Simulation summary

* Au3Sb2 (010) (Pbam), 8.4 Å thin film: hybrid DFT (HSE06) calculated band gap 0.0 eV
* Hg5ZnTe6 (P31m): MACE-MPA-0+D3(BJ) (machine-learned potential) shear modulus (Hill average) 12.69 GPa, Young's modulus (Hill average) 34.43 GPa, highest zone-centre vibration of the computed cell 163.8 cm⁻¹, energy of mixing from ZnTe and HgTe in the P63mc structure 1.961 meV/atom, Poisson's ratio (Hill average) 0.357, longitudinal speed of sound in a polycrystal 2.764 km/s
* YB (Cmcm), neutral Y vacancy, 36-atom cell: DFT (LDA) density of states within about 0.4 eV of the Fermi level 0.664 states/eV per atom
* Sr2MgPoO6 (C2/m), neutral Po-on-Sr antisite, 30-atom cell, from the pure elements: WC (remark: doubtful: it includes the strain energy of another functional's geometry) defect formation energy 4.5 eV